Computed values

Task: estimate the DFT-r2SCAN result for Ti2MoPt (P4/mmm).
Answer: mean Bader effective charge QB of Ti 1.34 e, mean Bader effective charge QB of Mo -0.71 e and mean Bader effective charge QB of Pt -1.97 e

Q: What does r2SCAN+rVV10 give for Ga2I6Sr (R3, No. 146)?
A: The mean Bader effective charge QB of Sr is 1.55 e, the mean Bader effective charge QB of Ga is 0.74 e and the mean Bader effective charge QB of I is -0.51 e.

Q: What does r2SCAN+rVV10 give for Ge3I8Sn (R-3m, No. 166)?
A: The mean Bader effective charge QB of Sn is 0.95 e, the mean Bader effective charge QB of Ge is 0.75 e and the mean Bader effective charge QB of I is -0.40 e.

Task: estimate the DFT-r2SCAN result for MgSb3Zr5 (P6_3/mcm, No. 193).
Answer: mean Bader effective charge QB of Mg 1.08 e, mean Bader effective charge QB of Zr 0.84 e and mean Bader effective charge QB of Sb -1.64 e

Q: What does r2SCAN+rVV10 give for Cl6Te6Zr (Pbcm, No. 57)?
A: The mean Bader effective charge QB of Zr is 2.44 e, the mean Bader effective charge QB of Te is 0.26 e and the mean Bader effective charge QB of Cl is -0.67 e.

Q: What does DFT-r2SCAN give for LaO4Y (Cm, No. 8)?
A: The mean Bader effective charge QB of La is 2.13 e, the mean Bader effective charge QB of Y is 2.24 e and the mean Bader effective charge QB of O is -1.09 e.

Task: estimate the r2SCAN+rVV10 result for C10H11BrO2 (P2_1, No. 4).
Answer: mean Bader effective charge QB of C 0.19 e, mean Bader effective charge QB of H 0.05 e, mean Bader effective charge QB of O -1.18 e and mean Bader effective charge QB of Br -0.03 e

Task: estimate the r2SCAN+rVV10 result for C22H22N4NiO4 (P-1, No. 2).
Answer: mean Bader effective charge QB of N -1.28 e, mean Bader effective charge QB of H 0.07 e, mean Bader effective charge QB of Ni 1.34 e, mean Bader effective charge QB of C 0.33 e and mean Bader effective charge QB of O -1.23 e